Calculated properties

compound, functional, remark, "r(Sn-I), leaving ligand, reactant geometry [Å]", total Mayer-Wiberg bond order to the leaving ligand, reciprocal of the compliance constant of the bond that breaks [N/m], "Q_Bader(L), L = leaving ligand, reactant geometry [e]", "bond snapping energy (electronic, unrelaxed fragments) [kJ mol⁻¹]"
gas-phase reaction SnI → Sn + I, PBE0-D3(BJ), spin-orbit coupling is treated only roughly, 2.717, 1.22, 139, -0.47, 303